Simulation summary

Formula & Symmetry & Case & Functional & Remark & Result \\
\hline
Zn2MgF6(10-10) surface & P-31m & film 4.4 angstroms in thickness & r2SCAN+D4 & - & theoretical VBM–CBM gap 5.00 eV \\
SnZrS2Se2 & Cm & isolated sheet, 2 layers thick & DFT (LDA) & - & density of electronic states g(E) within roughly 0.2 eV on either side of the Fermi level 0.193 states/eV per atom \\
Rb2Na2ThO4 & C2/m & neutral H interstitial, 27-atom cell & hybrid DFT (HSE06) & - & theoretical maximum bandgap in the neighbourhood of the Fermi energy 2.901 eV; theoretical energy separation between the highest filled and lowest empty states 0.000 eV \\
Ga3NiRu2Zr3 & P-62m & - & hybrid DFT (HSE06) & doubtful: it includes the strain energy of another functional's geometry & formation energy from the elements -0.74 eV/atom \\